DFT results

When PtIrW2 in Cmmm, #65 is calculated with WC (remark: doubtful: it includes the strain energy of another functional's geometry), the energy relative to the Pmm2 phase is 55.03 meV atom⁻¹.